First-principles data

Compound	Symmetry	Case	Method	Result
CuGeTe	Pmn2_1	-	r2SCAN	electron-phonon resistivity at 300 K 34.5 uOhm cm
SrNiZnGe2	I4mm	-	AM05	ΔH_f -0.40 eV per atom
Ta3Mo2WB6	C2	-	PBEsol	longitudinal wave velocity of the polycrystalline aggregate 6.842 km/s; polycrystalline shear wave velocity 4.044 km/s; elastic-constant Debye temperature T_D 606.6 K
Ca2CdZnSe2S2	C2	-	r2SCAN	lowest Γ-point phonon frequency excluding acoustic modes (imaginary reported as negative) 57.72 cm^-1; orientationally averaged electronic relative permittivity ε_r,∞ 4.684; n_avg (long-wavelength limit, mean over directions) 2.164
YHfZn4	P4/mmm	-	PBEsol	ΔH_f -0.18 eV per atom
Fe2CoPd2Ni	P4mm	-	MACE-MPA-0 (machine-learned potential)	stiffness matrix element C44 109.5 GPa; Poisson's ratio (Voigt–Reuss–Hill average) 0.304; longitudinal wave velocity of the polycrystalline aggregate 5.458 km/s; polycrystalline shear wave velocity 2.898 km/s; elastic-constant Debye temperature T_D 409.4 K
Mg2CdHgSe4	Pm	-	PBEsol	effective mass of electrons 0.12 m₀
ZnTlAlSe3Te	P1	-	PBEsol	lowest Γ-point phonon frequency excluding acoustic modes (imaginary reported as negative) 54.24 cm^-1
CuHf2Sb3	P-4m2	-	vdW-DF-cx	ΔH_f -0.34 eV per atom
Rb2KAu3Sb2	R-3m	2 GPa	r2SCAN-L	volume per atom 30.4 Å^3/atom
IrNiPb4	P4/mmm	-	HISS	calculated band gap E_g 0.00 eV
AgZrSe2	P-3m1	-	HISS	volume per atom 21.6 Å^3/atom